Calculations on CuNb2Sb3 in P-4m2 with r2SCAN yield a length of lattice vector a of 3.764 Å, a lattice constant c of 8.394 Å, a density of 8.581 g/cm³, a mean nearest-neighbour (NN) spacing of 2.791 Å and an average distance from Nb to its 9 nearest neighbors of 2.882 Å.
Calculations on a neutral lithium interstitial (Li_i) in F6HgLiRb in P312 (27-atom host supercell) with r²SCAN+SOC yield a near-Fermi-level density of states (DOS, window half-width ≈ 0.4 eV) of 0.423 states/eV per atom.
With PBEsol+DMFT, we obtain for a substitutional titanium impurity at the scandium site (Ti_Sc) in CMn2Sc2Si2 in I4/mmm (1 out of 10) a largest lasting magnetic moment of any d shell in the paramagnetic regime of 0.712 μB and a highest instantaneous on-site magnetic moment of the d electrons of 2.003 μB.
Calculations on a sheet of TiNbSe in P4/nmm (1 layer) with r²SCAN+rVV10 yield a formation energy per atom of -0.82 eV atom⁻¹.
With r2SCAN, we obtain for Te substituting for Ga in α-AgGaO2 in R-3m (1 in 13) (remark: doubtful) a substitutional energy of 5.57 eV.
With HSEsol, we obtain for Ti3Ta2Ge3 in P63/mcm a near-Fermi-level density of states (DOS, window half-width ≈ 0.4 eV) of 0.520 states/eV per atom.
Calculations on a (010)-oriented surface of AgBaBiSe3 in P21/m (film thickness 4.3 Å) with HSE06 yield a computed minimum direct energy gap of 2.469 eV.
Calculations on a sheet of ScInS3 with BLYP yield an ionisation energy of 6.03 eV.
With r²SCAN+rVV10, we obtain for a substitutional ruthenium impurity at the iridium site (Ru_Ir) (next to 6 Hf, 4 Ir and 2 Mg) in Hf5Ir6Mg in C2/m (1 out of 12) a substitutional energy of 0.29 eV.
With r2SCAN, we obtain for a (110)-oriented surface of FeGaV in I4mm (film thickness 10.0 Å) a mean nearest-neighbour (NN) spacing of 2.348 Å, a slab thickness d between the centres of the outermost atoms of 8.636 Å and a smallest interatomic separation of 2.253 Å.
Calculations on a (100)-oriented surface of Bi3Sb2Te2 in C2/m (film thickness 7.2 Å) with PBEsol yield an E_surf of 0.29 J m-2.
With PBEsol, we obtain for C2Hf3N3Zr2 in I4mm a computed band gap of 0.00 eV.
Calculations on a neutral gallium-on-scandium antisite (Ga_Sc) (13-fold site) in Ga2NiSc6 in P-62m (27-atom host supercell) with HSE06 yield a near-Fermi-level density of states (DOS, window half-width ≈ 0.4 eV) of 0.567 states/eV per atom, a spin polarization near EF of 26.93 % and a largest atomic spin magnetic moment of 0.386 μB.
With HSEsol, we obtain for MnP-type nickel monosilicide in Pnma a near-Fermi-level density of states (DOS, window half-width ≈ 0.2 eV) of 0.181 states/eV per atom.
Calculations on the (100) surface of Ga5As2Sb3 in I-4m2 (6.3 Å film) with PET-MAD-S 1.6 (machine-learned potential) yield an E_surf of 0.62 J m-2.
With HISS, we obtain for O6Sn2V in C2/m a computed band gap of 4.24 eV.
Calculations on a (10-10)-oriented surface of CuGe2Pt3Sc3 in P-62m (film thickness 11.4 Å) with r2SCAN yield a vacuum work function of 3.95 eV.
Calculations on a (101)-oriented surface of PtV in P4/mmm (film thickness 19.8 Å) with PBEsol yield a near-Fermi-level density of states (DOS, window half-width ≈ 0.2 eV) of 0.854 states/eV per atom.
Calculations on a (10-10)-oriented surface of Cl6LiTiTl2 in R-3 (film thickness 6.0 Å) with LDA (remark: doubtful: it includes the strain energy of another functional's geometry) yield an E_surf of 0.44 J m-2.
Calculations on Hf3O8Zr in Pm with PBEsol yield a harmonic mean of the directional hole effective masses of 1.029 m0, a median optical transition energy E_med of 8.498 eV and a mixing enthalpy with respect to Pnma HfO2 and Pnma ZrO2 of 0.597 meV/atom.
Calculations on a substitutional iodine impurity at the selenium site (I_Se) (site 2 of 3) in AgLa3Se7Sn in P63 (1 out of 14) with MGGAC yield a largest atomic spin magnetic moment of 0.204 μB.
With mBEEF, we obtain for BaSr in P63/mmc a near-Fermi-level density of states (DOS, window half-width ≈ 0.4 eV) of 1.406 states/eV per atom.
Calculations on Ga2Ge2O7 in C2/m with SevenNet-0 (machine-learned potential) yield a lowest zone-centre optic mode frequency (negative when imaginary) of -58.56 cm-1.
Calculations on Co2Cu3Ni6Ru4 in C2/m with PBEsol yield a net magnetization of 0.23 μB/atom.
Calculations on the (100) surface of Nb2PdSi2 in P4/mbm (19.1 Å film) with PBEsol yield a near-Fermi-level density of states (DOS, window half-width ≈ 0.2 eV) of 0.703 states/eV per atom.
Calculations on Sb2SeS3 in Cm with r²SCAN+D4 (remark: doubtful: it includes the strain energy of another functional's geometry) yield a formation energy per atom of -0.30 eV atom⁻¹.
With HSE06, we obtain for a substitutional indium impurity at the tin site (In_Sn) in Ruddlesden–Popper Ba3O7Sn2 (1 out of 4) (remark: doubtful: the cell isn't fully relaxed) a computed largest gap near EF of 2.825 eV, a computed occupied-unoccupied gap of 0.302 eV, a net μ_spin per cell of 1 μB and a largest atomic spin magnetic moment of 0.761 μB.
Calculations on Co16Ni2P9 in P1 (pair in the far arrangement) with PBEsol yield a near-Fermi-level density of states (DOS, window half-width ≈ 0.4 eV) of 0.918 states/eV per atom, a spin polarization near EF of -41.85 %, a net μ_spin per cell of 7.05 μB, a largest atomic spin magnetic moment of 0.914 μB and a pair interaction energy (negative = attractive) of -0.017 eV.
Calculations on the neutral argon interstitial (Ar_i) in OSc3Zn in Pm-3m (40-atom host supercell) with LDA yield a near-Fermi-level density of states (DOS, window half-width ≈ 0.4 eV) of 0.552 states/eV per atom.
Calculations on a neutral Sc vacancy in ScRh3B4 in P63/m (32-atom cell, from the pure elements) with r²SCAN+SOC (remark: doubtful: it includes the strain energy of another functional's geometry) yield a formation energy of 4.55 eV.
With r2SCAN, we obtain for a neutral zirconium vacancy defect (Vac_Zr) (13-fold site) in Bi2PdZr6 in P31m (27-atom host supercell) a near-Fermi-level density of states (DOS, window half-width ≈ 0.4 eV) of 0.839 states/eV per atom.
With PBEsol, we obtain for CoFe2Pt3 in P4/mmm a near-Fermi-level density of states (DOS, window half-width ≈ 0.4 eV) of 0.924 states/eV per atom, a spin polarization near EF of -40.01 % and a largest atomic spin magnetic moment of 2.852 μB.